First-principles data

Task: estimate the r2SCAN+rVV10 with HSE06 band edges result for interstitial H in Ag2CdSiTeSe3 (Cm).
Answer: (+/-) level relative to the valence band maximum 0.77 eV and (+/-) level's depth below the conduction band minimum 0.44 eV

Q: What does r2SCAN+U give for the CoSn2O5 (100) surface (Cmcm, orthorhombic) (outermost layer a half layer of CoSn2O5, subsurface CoSn2O5, from the bulk band edges)?
A: The E_vac − E_CBM is 4.31 eV.

Q: What does r²SCAN give for the Sc4Mg3Hf (100) surface (P4/mmm, tetragonal) (outermost layer a half layer of Sc, subsurface Mg3Hf)?
A: The electron work function is 3.21 eV.

Task: estimate the DD-RSH-CAM result for an oxygen-site vacancy in barium zirconate (BaZrO3) (R-3c, rhombohedral) (remark: further charges may be stable).
Answer: (2+/+) level relative to the valence band maximum 3.95 eV, (2+/+) level's depth below the conduction band minimum 1.88 eV, (+/0) level relative to the valence band maximum 4.97 eV and (+/0) level's depth below the conduction band minimum 0.86 eV

Task: estimate the r2SCAN with HSE06 band edges result for a nitrogen atom occupying an oxygen lattice site in Na2PdP2O7 (C2/c, monoclinic) (at (0, 0.53, 0.25) on a 4e lattice site) (remark: further charges may be stable).
Answer: zero-phonon transition energy for electron capture by the q = 0 defect 1.86 eV, lattice reorganization energy λ (e⁻ capture, initial q = 0) 0.77 eV, mean energy of the phonons coupled to electron capture by a center of charge 0 86 meV, Huang–Rhys factor (lower bound) for electron capture in the 0 charge state 9.0, classical barrier for nonradiative electron capture in the 0 charge state 0.38 eV and PL peak position for radiative electron capture by the 0 charge state 1.09 eV

Task: estimate the r²SCAN result for a (101) slab of barium molybdate (BaMoO4) (I41/amd, tetragonal) (outermost layer O, subsurface Mo, O and 2 O).
Answer: filled surface-state position with respect to the VB maximum 0.85 eV and directionally averaged tensile surface stress 0.1 N/m

Q: What does r²SCAN give for the ZnAl10O16 (11-20) surface (R3m, rhombohedral) (outermost layer a half layer of Al4O8, subsurface ZnAl6O8, from the bulk band edges)?
A: The E_vac − E_VBM is 7.38 eV.

Task: estimate the r²SCAN result for the GdRu2Ge2 (001) surface (I4/mmm, tetragonal) (outermost layer a half layer of Gd, subsurface Ge).
Answer: electron work function 2.59 eV